Simulation summary

non-crystalline Ga-Zn oxide of metal composition Ga:Zn = 1:1, Zn atom (bonded to 4 O; 3.13 Å from the defect) at an O vacancy holding one H (charge +1; as H on metal; the missing O was bonded to 2 Ga and 1 Zn; nearest metals Ga at 1.6 Å, Ga at 2.0 Å, Zn at 2.5 Å, Zn at 3.1 Å and Zn at 3.3 Å)
functional: r2SCAN meta-GGA
remark: such values missed their lab check; a learned potential made the glass
electric quadrupole interaction constant C_Q(⁶⁷Zn): 23.4 MHz
electric field gradient asymmetry parameter: 0.15

freestanding (111)-oriented ZrO₂ thin film 6 cation layers thick, cut from the ferroelectric orthorhombic Pca2_1 phase, polar axis c, with 1 × (OH⁻ added on the positive face and H⁺ added on the negative face), doped with 2 N for O and 1 O vacancy per 46 Å² cell, dopants in the outermost cation layer at the polarization's negative face
functional: r2SCAN+rVV10
remark: not checked against measurements; includes a lasting rearrangement of the host
shortest distance from O vacancy to N: 3.00 Å
minimum N–N separation: 3.54 Å
mean bond-vector change far from the dopant atoms: 0.01 Å

clean (1̄11) face of HfO₂ in the monoclinic phase, surface O atom (bonded to 2 Hf, and to C of the adsorbate; level with the adsorbate-free surface's top heavy atom) beside intact adsorbed dicobalt hexacarbonyl tert-butylacetylene, at a coverage of 0.76/nm²
functional: r2SCAN+rVV10
remark: at best metastable, as a reacted form is lower
smallest bonded O–Hf distance: 2.11 Å
longest O–Hf bond length: 2.27 Å
bond length between surface O and adsorbate C: 1.32 Å

amorphous indium gallium zinc oxide with an atomic ratio of In:Ga:Zn = 3:2:1, O atom (bonded to 2 In and 1 Ga; 3.26 Å from the defect) at an O vacancy holding one H (charge +1; as H on metal; the missing O was bonded to 3 In; nearest metals In at 2.0 Å, In at 2.5 Å, In at 3.2 Å, In at 3.3 Å and Ga at 3.5 Å)
functional: r2SCAN meta-GGA
remark: not checked against measurements; a learned potential made the glass; without the cell's charged background, about 0.2 eV higher per unit of positive charge; with the core hole its sign may differ
initial-state contribution to the O 1s binding energy shift from the average over O atoms in the defect-free film: 0.02 eV
initial-state O 1s core-level shift (CLS) from the same atom's binding energy in the pristine structure: -0.06 eV

amorphous Al₂O₃ with an amorphous HfO₂ overlayer, O atom (bonded to 4 Hf at 2.11 to 2.59 Å; 4.5 Å from the defect's centre; 3.4 Å into the amorphous HfO2 from the other interface) at an O vacancy (charge +1; spin moment 1 μB; 4.1 Å into the amorphous HfO2 from the interface) in a stack
functional: PBEsol ΔSCF on HSE06 geometries
remark: atoms' shifts narrowly missed their lab check; one small model of the interface; includes a wider rearrangement of the stack
O 1s ΔBE, initial-state part (with defect minus without, same atom): 0.27 eV
final-state relaxation contribution to the O 1s BE shift vs. the same atom with no defect: -0.08 eV

CH₃OH adsorbed on Al/Cu-terminated η2-CuAl(001) (axes b < c < a)
functional: RPBE//rev-vdW-DF2
remark: the same calculation in rev-vdW-DF2 missed its lab check
binding energy to the surface (negative if bound): -0.45 eV
formation energy taking CH₄(g), H₂O(g) and H₂(g) as reference states: 0.84 eV

polar-oriented GaN with Si₃N₄ overlayers, N atom (bonded to 3 Si at 1.70 to 1.85 Å; 1.9 Å from the defect's centre; 3.6 Å into the amorphous Si3N4 from the interface at the N face (000-1) of GaN) at a Si dangling bond (backed by three N) (charge -1; 5.2 Å into the amorphous Si3N4 from the interface at the N face (000-1) of GaN) in a stack
functional: HSE06 hybrid DFT
remark: one small model of the interface
IAO partial charge on N in the ground state: -1.12 e

Ru in P63/mmc, adsorbed atomic B on the (0001) surface, unreconstructed, with the A step (close-packed, with a square microfacet), on the vicinal (01-19) surface with terraces 10.5 Å wide on average, between A and B steps in turn, one B per 8.1 Å of step, with B at the step, bonded to 2 Ru of the step's foot and 2 Ru of the step's edge
functional: DFT (PBEsol)
remark: converged only to about 0.04 eV
work-function shift Δφ with respect to the clean surface: 0.06 eV

hafnium carbide in Fm3̄m, #225, Ru_{Hf}
functional: r2SCAN meta-GGA
net Bader charge of ruthenium: 0.70 e
magnetic moment on the Ru atom: 0 Bohr magnetons
trace of the relaxation volume tensor: -5.5 Å3
closest Ru-C contact: 2.31 Å

wurtzite GaN in P63mc, B on Ga's site next to Mg on Ga's site, charge 0, spin 1/2, about C1 symmetry, nucleus: Ga with 4 N at 1.88 to 1.95 Å, 1.94 Å from the atom with the most spin
functional: PBEsol on HSE06 geometries
remark: the isotropic part lacks core polarization
isotropic hyperfine parameter a(⁶⁹Ga): -78.0 MHz
Ga-69 dipolar hyperfine constant A_dip (A∥ = A_iso + 2A_dip): 2.77 MHz

titanium in P6₃/mmc, #194, substitutional Cd solute on the Ti site at the (0001) deformation fault (I2)
functional: r2SCAN meta-GGA
remark: this method missed its lab check; this method probably overstates the magnetism
change in fault energy per 1% of sites, estimated for a dilute random solid solution: -26.2 mJ/m²

non-crystalline In-Ga oxide of metal composition In:Ga = 2:1, In atom (with a share of the trapped electrons; neighbours O at 2.19, 2.19, 2.20 and 2.23 Å; nearest metal In at 2.77 Å; 4.04 Å from the defect) at interstitial H (charge -1; as a hydroxyl; nearest metals Ga at 2.4 Å, In at 2.7 Å, In at 2.8 Å, Ga at 2.8 Å and In at 3.0 Å)
functional: r2SCAN meta-GGA
remark: not checked against measurements; a learned potential made the glass; it may ionize in a larger cell; metals trap two of the electrons, and in HSE06 such forms are almost never as stable as charge +1; without the cell's charged background, about 0.2 eV higher per unit of positive charge; with the core hole its sign may differ
initial-state contribution to the In 1s binding energy shift from the average over In atoms in the defect-free film: 0.14 eV
initial-state In 1s core-level shift (CLS) from the same atom's binding energy in the pristine structure: 0.18 eV

zinc-blende gallium arsenide in F4̄3m, #216, Wᵢ, charge +3, spin 3/2, about Td symmetry, nucleus: As with 4 Ga at 2.44 to 2.45 Å, 8.52 Å from the atom with the most spin, mean of 12 alike
functional: r2SCAN on HSE06 geometries
remark: the isotropic part lacks core polarization; in a test radical the isotropic part was over 25% off the all-electron value
isotropic hyperfine coupling to arsenic-75: 1.11 MHz
⁷⁵As dipolar hyperfine coupling A_dip (A∥ = A_iso + 2A_dip): 0.30 MHz

clean Cu(111), Co atom (in C4CoO4; bonded to 4 C, and to 3 Cu of the surface; one of 2 alike) of reacted Co2(CO)8 (split into 2 × C4CoO4 (on Cu)), at a coverage of 1.14/nm²
functional: r2SCAN ΔSCF on r2SCAN+rVV10 geometries
remark: its lab check passed, but had no case like this; its calibration, in a metal, may not carry over; other products may be lower; less sure for a transition metal in a compound
Co 2p3/2 binding energy (referenced to the Fermi level, calibrated to one measured line): 779.85 eV

subsurface N_i beneath Si/Ti-terminated Ti₅Si₃(0001), weakest-bound of 5 N_ads per cell (10.4 nm⁻²) taken to its lowest-energy site with depth between 2.15 and 4.3 Å, the rest remaining N_ads
functional: rev-vdW-DF2
remark: metastable, as a structure with one of the layer's atoms under the surface lies lower
smallest of the three nitrogen vibration frequencies in the rigid-lattice approximation: 462 cm-1
median of the three nitrogen vibration frequencies in the rigid-lattice approximation: 477 cm-1
highest of the three vibrational frequencies of N (host atoms fixed): 501 cm-1

amorphous SiO₂ with a surface OH density of 4.1 nm⁻², band of the torsion of OH bonded to Si (mixed with the motion of the slab's own bonds; skeletal bend at Si bonded to four O; one mode per cell) at the reacting site before the step O-H* + (O)2Hf(NEtMe)2* → (O)3Hf(NEtMe)* + HNEtMe (earlier: Hf(NEtMe)4 binds at O-H and loses NEtMe as HNEtMe, then the grafted group loses NEtMe as HNEtMe to another O-H), computational cell 1.5 nm² in area
functional: DFT (PBEsol)
remark: such values missed their lab check in r2SCAN+rVV10; one small patch, and a learned potential made the glass; less sure, as it couples to atoms that were held
harmonic frequency: 811 cm-1

low-density a-InGaZnO₄ model with ρ = 5.24 g·cm⁻³, O atom (neighbours Ga at 1.84 Å (which has 4 O), Zn at 1.87 Å (3 O), Zn at 1.90 Å (3 O); 3.25 Å from the defect) at an O vacancy with one H 2.5 Å away (charge -1; as H on metal; the missing O was bonded to 1 In and 2 Zn; the metals nearest to the vacant site are Zn at 1.2 Å, In at 1.9 Å, Zn at 2.8 Å, Ga at 3.1 Å and Ga at 3.4 Å)
functional: HSE06 on r2SCAN geometries
remark: such values missed their lab check; a learned potential made the glass; metals trap two of the electrons, and in HSE06 such forms are almost never as stable as charge +1
oxygen-17 quadrupolar coupling C_Q: 5.53 MHz
electric field gradient asymmetry parameter: 0.22

amorphous indium gallium zinc oxide with an atomic ratio of In:Ga:Zn = 3:1:2, Zn atom (bonded to 5 O; 3.44 Å from the defect) at an O vacancy (charge +2; the missing O was bonded to 3 In; nearest metals In at 2.5 Å, In at 2.6 Å, In at 3.0 Å, Zn at 3.2 Å and Zn at 3.4 Å)
functional: r2SCAN meta-GGA
remark: not checked against measurements; a learned potential made the glass; without the cell's charged background, about 0.2 eV higher per unit of positive charge; with the core hole its sign may differ
initial-state contribution to the Zn 1s binding energy shift from the average over Zn atoms in the defect-free film: -0.15 eV
initial-state Zn 1s core-level shift (CLS) from the same atom's binding energy in the pristine structure: -0.23 eV

precursor complex in the gas-phase ligand metathesis of IrF₆ with Ga(CH₃)₃ giving Ir(CH₃)F₅ and Ga(CH₃)₂F, quartet electronic state
functional: ωB97M-V//ωB97X-D3(BJ)
remark: not checked against measurements; strong spin-orbit coupling is left out
enthalpy change from the free reactants at 298 K: -179.6 kJ mol⁻¹

the reaction Rh(acac)(cod)* → Rh(CH3C(O)CHC(CH2)O)(cod)* + H* on Rh(211) precovered with 11.2 H per nm², 1.78 nm² cell, acac: acetylacetonate, cod: 1,5-cyclooctadiene
functional: RPBE//rev-vdW-DF2
remark: the clean surface was searched harder than the layer; it binds differently on the clean surface
ETS(covered) − ETS(clean), both relative to the gas phase: 1.19 eV

Ir(CH₂CHCH₂)₃(a) → Ir(CH₂CHCH₂)₂(CH₂CCH₂)(a) + H(a) on the Ir(111) surface with a preadsorbed oxygen density of 5.0 atoms/nm², slab area 1.61 × 10⁻¹⁴ cm² per cell
functional: harmonic transition-state theory on r2SCAN+rVV10//rev-vdW-DF2
remark: the same calculation in rev-vdW-DF2 missed its lab check on clean surfaces' barriers; may be too fast, as any rise to the separated fragments isn't counted
log10 kf(200 °C) in s⁻¹: 9.7
log10 kf(300 °C) in s⁻¹: 10.4
log10 kf(400 °C) in s⁻¹: 10.8

amorphous Al₂O₃ capacitor with TaN(001) electrodes and 4.8 excess O atoms per nm², Ta atom (bonded to 5 N at 2.22 to 2.28 Å; 1.8 Å from the defect's centre; 4.4 Å into the electrode from the electrode's outer plane) at an N vacancy (4.4 Å into the electrode from the electrode's outer plane) in a stack
functional: LAK ΔSCF on r2SCAN geometries
remark: atoms' shifts narrowly missed their lab check; one small model of the interface; the stack has a lower, rebuilt form
EB^F(Ta 4f, solid) − EB^V(Ta 4f, TaF₅ gas): -11.99 eV
Ta 4f core-electron binding energy (CEBE) minus its mean inside the electrode without the defect: -0.35 eV

Ce-substituted wurtzite ZnO (cation-site fraction 4.17%) with compensating cation vacancies (cation-site fraction 4.17%), zero stress, single Zn₄₄Ce₂O₄₈ SQS, monodomain state
functional: r2SCAN+rVV10
remark: this method missed its lab check
piezoelectric charge coefficient (d33): 11.7 pm/V
piezoelectric charge coefficient (d31): -6.3 pm/V
piezoelectric charge coefficient (d15): -15.4 pm/V
d33,f (clamped film, along c): 5.45 pm/V

diamond(111), with one H on each top C atom, after adsorbing 2.3 HF per nm², reaction HF(g) → HF(surface, split or whole), periodic surface cell, 0.88 nm² in area
functional: RPA@PBEsol//r2SCAN+rVV10
remark: r2SCAN+rVV10 missed its lab check on metals; a rebuilt layer, which a real surface needn't reach
integral reaction energy at this coverage, averaged from zero coverage: 1.27 eV

antipolar orthorhombic (Pbca) ZrO2 with Be on 3.12% of the cation sites and compensating vacancies on 1.56% of the O sites, clamped to the polar phase's (001) plane at 0% biaxial strain, in its own lowest orientation, one quasi-random Zr31BeO63 cell
functional: r2SCAN+rVV10
effective coordination number of Be: 3.0
average bond length of Be: 1.566 Å
effective coordination number of Zr: 6.7
average bond length of Zr: 2.144 Å
effective coordination number of O: 3.3
average bond length of O: 2.114 Å

the reaction MoO2I2* → MoO2I* + I* on Mo/Si-terminated tetragonal MoSi2(110)
functional: rev-vdW-DF2
remark: this method missed its lab check; it probably has a faster way to split
ETS − EIS, with the adsorbed reactant as initial state: 0.20 eV
saddle-point energy with respect to the gaseous reactant: -4.27 eV

non-crystalline In-Zn oxide of metal composition In:Zn = 5:1, In atom (bonded to 6 O; 3.92 Å from the defect) at interstitial H (charge -1; as H on metal; nearest metals In at 1.8 Å, In at 2.1 Å, In at 2.8 Å, In at 3.1 Å and In at 3.2 Å)
functional: r2SCAN meta-GGA
remark: not checked against measurements; a learned potential made the glass; usually not the lowest form at this charge; without the cell's charged background, about 0.2 eV higher per unit of positive charge; with the core hole its sign may differ
initial-state contribution to the In 1s binding energy shift from the average over In atoms in the defect-free film: -0.25 eV
initial-state In 1s core-level shift (CLS) from the same atom's binding energy in the pristine structure: 0.01 eV

protolysis of CpIn by CH₃CH₂OH in the gas phase, giving In(CH₃CH₂O) and cyclopentadiene
functional: ωB97X-D3(BJ)
S(products) − S(reactants) at 298 K and 1 bar: 18.8 J/(mol K)
ZPE correction to ΔH_rxn: -2.7 kJ mol⁻¹

crystalline GaSb (F-43m) containing 6.25 Si_Ga impurities per hundred Ga sites (1.1×10²¹ cm⁻³), periodically repeated neutral impurities, r2SCAN+rVV10 lattice of the pure host
functional: r2SCAN meta-GGA
remark: not checked against measurements; rough, as the carriers share unlike valleys
theoretical bandgap variation arising from impurity-induced lattice strain alone: -0.042 eV

non-crystalline Ga-Zn oxide of metal composition Ga:Zn = 2:1, O atom (neighbours Ga at 1.81 Å (which has 4 O), Ga at 1.91 Å (5 O), Zn at 1.99 Å (4 O)), no defects, quench #4, broadening = 1 eV, energy calibrated to expt. ZnO peak
functional: r2SCAN with a full core hole
remark: not checked against measurements; a learned potential made the glass
X-ray absorption cross-section σ at O K-edge peak 1 of 4: 1.06 Mb
absolute height of the 2nd of 4 peaks in the oxygen K-edge absorption spectrum: 1.02 Mb
O K-edge absorption cross section at the 3rd of 4 peaks: 0.77 Mb
maximum cross-section of the 4th of 4 peaks in the O K-edge absorption spectrum: 0.59 Mb

Ti₂AlN in P6₃/mmc, #194, Mnᵢ
functional: optB86b-vdW on r2SCAN geometries
magnetic moment on the Mn atom: 1.44 Bohr magnetons

3C-SiC in F-43m, Ag on Si's site, 3C polytype, charge 0, spin 3/2, about Td symmetry, nucleus: C with 4 Si at 1.88 to 1.89 Å, 4.78 Å from the atom with the most spin, mean of 12 alike
functional: r2SCAN on HSE06 geometries
spin-up minus spin-down electron count in the atom's Voronoi cell: 0.039 electrons